Simulation summary

We ran hybrid DFT (HSE06) on a substitutional tin impurity at the lead site (Sn_Pb) in antiferroelectric lead zirconium oxide (lattice site 4g, 4 bonds to O averaging 2.50 Å) and found that its nearest-neighbour Sn–O distance, charge state -4 is 2.39 Å and its tin displacement from the lattice site in the -4 charge state is 0.76 Å.